Simulation summary

Q: What does DFT (r2SCAN) give for SrNiP in P213?
A: The nearest-neighbour bond length d(Ni–P) is 2.22 angstrom and the nearest-neighbour bond length d(Sr–P) is 3.01 angstrom.

Q: What does DFT (r2SCAN) give for ScMg4 in I4/m?
A: The NN Mg–Mg separation is 3.05 angstrom and the nearest-neighbour bond length d(Sc–Mg) is 3.19 angstrom.